First-principles data

| formula | symmetry | theory | result |
|---|---|---|---|
| Al1 Ca1 | Pmmn | r²SCAN | Fermi-level density of states 0.46 per eV per atom |
| RbMg4Bi2Sb | P4/mmm | r²SCAN shifted to the HSE06 gap with spin–orbit coupling | refractive index perpendicular to the c axis at 589 nm 3.91; index of refraction along c at a wavelength of 589 nm 4.05 |
| w-boron arsenide | - | r²SCAN | boron 2p occupation number per atom 2.6; arsenic 4s occupation number per atom 1.3; occupied As 4s band centre relative to the VBM -12.64 eV; arsenic 4p occupation number per atom 3.1; occupied As 4p band centre relative to the VBM -5.18 eV |
| Cr6 Ge6 Y1 | Amm2 | r²SCAN | nearest-neighbour Ge–Ge distance 2.53 Å; nearest-neighbour Cr–Cr distance 2.56 Å; shortest Cr–Ge bond length 2.57 Å; shortest Y–Ge bond length 2.88 Å |
| C14H12BrNO | P-1 | r²SCAN+rVV10 | average C Bader charge 0.11 e; average H Bader charge 0.10 e; average O Bader charge -1.20 e; average N Bader charge -1.30 e; average Br Bader charge -0.12 e |
| Li4 S8 Ti1 U3 | R-3m | r²SCAN | site-projected magnetic moment of U 2.35 μ_B; site-projected magnetic moment of Ti 1.30 μ_B |
| Fe4 Ta1 Zr3 | P4/mmm | r²SCAN | Vzz(Ta) -5.28 ×10²¹ V/m²; EFG asymmetry parameter η at the Ta site 0.76; Ta quadrupolar coupling magnitude 405 MHz; highest Ta NQR frequency 81.3 MHz |
| In1 Mg1 Sr1 | Pnma | r²SCAN | average Bader volume per Sr atom 22.7 Å^3; average Bader volume per Mg atom 12.6 Å^3; average Bader volume per In atom 56.3 Å^3 |
| Ga1 Sb1 Zr4 | P4/mcc | r²SCAN | ΔEf -0.60 eV atom⁻¹ |
| C11H14BrNO2 | P-1 | r²SCAN with spin–orbit coupling | magnitude of the valence-band spin splitting 0.00 meV; α (VB spin splitting) 0.00 eV Å; SOC-induced conduction-band spin splitting 0.00 meV; spin-splitting strength α in the conduction band 0.00 eV Å |
| B4 Fe1 Lu1 | Pbam | r²SCAN | orbital-resolved DOS at EF for Lu 5d (eV⁻¹ per Lu atom) 0.15; orbital-resolved DOS at EF for Lu 4f (eV⁻¹ per Lu atom) 0.007; orbital-resolved DOS at EF for Fe 3d (eV⁻¹ per Fe atom) 0.60; orbital-resolved DOS at EF for B 2p (eV⁻¹ per B atom) 0.085 |
| Fe1 O1 Se1 Yb1 | P63mc | r²SCAN | electron effective mass mn* (density of states) 6.1 m₀; electron effective density of states (Nc) at 300 K 3.8e+20 per cm³; energy offset of the next same-spin conduction band 0.00 eV; DOS effective mass m*_DOS (holes) 40 m₀; Nv at 300 K 6.4e+21 per cm³; ΔE to next VB (same spin) 0.00 eV |
| Cd1 H2 I1 N1 | Pmma | r²SCAN with spin–orbit coupling | magnitude of the valence-band spin splitting 0.00 meV; α (VB spin splitting) 0.00 eV Å; SOC-induced conduction-band spin splitting 0.00 meV; spin-splitting strength α in the conduction band 0.00 eV Å |
| Co4 V1 Zr1 | F-43m | r²SCAN | optical reflectivity R at 450 nm 60 %; optical reflectivity R at 550 nm 57 %; optical reflectivity R at 633 nm 61 %; optical reflectivity R at 650 nm 62 % |
| Ag2 Sn1 | I4/mmm | r²SCAN | width of the hyperbolic region 0.00 eV; mean ε2 over 800–2500 nm (interband only, no Drude term) 26 |
| CaFeB4 | Pbam | r²SCAN | incompressibility 182 GPa |
| Se1 Te1 W1 | P-6m2 | r²SCAN+rVV10 | calculated minimum direct band gap with spin-orbit coupling 0.37 eV |
| C14H18Cl2N2O2Pd | P21/c | r²SCAN+rVV10 | electron effective mass mn* (density of states) 6.4 m₀; electron effective density of states (Nc) at 300 K 4.1e+20 per cm³; gap to the next-higher conduction band 0.00 eV; effective mass of a hole (m*h) 6.3 m₀; DOS effective mass m*_DOS (holes) 6.8 m₀; Nv at 300 K 4.5e+20 per cm³ |
| Ba1 Sn1 Te2 | P21/c | r²SCAN+rVV10 shifted to the HSE06 gap | calculated absorption onset relative to the band gap 0.12 eV; direct absorption onset at α = 10 μm⁻¹ 2.11 eV; maximum theoretical PV efficiency for a 0.5-micrometer-thick absorber (direct absorption only) 21.2 % |
| Ba2 Ga3 Pt4 Si1 | P-4m2 | r²SCAN | Vzz(Ba) 2.36 ×10²¹ V/m²; EFG asymmetry parameter η at the Ba site 0.52; Ba quadrupolar coupling magnitude 13.4 MHz; highest Ba NQR frequency 7.02 MHz; Vzz(Si) -1.91 ×10²¹ V/m²; EFG asymmetry parameter η at the Si site 0.00 |
| Mg3Zn2As4 | C2/m | r²SCAN | interband contribution to ε2 at 0.5 eV 4.9; interband contribution to ε2 at 0.75 eV 2.5; interband contribution to ε2 at 1 eV 2.6; interband contribution to ε2 at 1.25 eV 2.3; interband contribution to ε2 at 1.5 eV 2.7; interband contribution to ε2 at 2 eV 4.2 |
| Bi2 Sb1 Se3 Y6 | C2/m | r²SCAN+rVV10 | optical reflectivity R at 450 nm 36 %; optical reflectivity R at 550 nm 29 %; optical reflectivity R at 633 nm 29 %; optical reflectivity R at 650 nm 29 % |
| Br6 Ga1 Rb2 Tl3 | C2/m | r²SCAN+rVV10 | rubidium 4p occupation number per atom 6.0; occupied Rb 4p band centre relative to the VBM -10.00 eV; thallium 6s occupation number per atom 2.0; occupied Tl 6s band centre relative to the VBM -3.86 eV; thallium 6p occupation number per atom 0.8; gallium 4s occupation number per atom 1.9 |
| Hf3 Ru1 | Immm | r²SCAN | lightness (L*) 78; a* 0.00; color parameter b* 2; chroma C* 2 |